Computed values

1. Sn5BiSe6 [C2/m]: HSE12 theoretical band gap 0.00 eV
2. NbIr3 [Pm-3m]: r²SCAN+D3(BJ)-ATM+SOC density of states within about 0.4 eV of the Fermi level 0.394 states/eV per atom
3. CaIr4Zn8 [I4/mmm], Au substituting for Ir, 6.25% Au: r2SCAN meta-GGA lattice constant a 8.577 Å, lattice constant c 5.566 Å, mean distance from the doped site to its 10 nearest neighbours 2.696 Å, change in volume per atom 0.575 %
4. KScSe2, (11-20) film, about 14 Å thick (on the ordered crystal's own axes): HSE06 hybrid DFT theoretical band gap 2.38 eV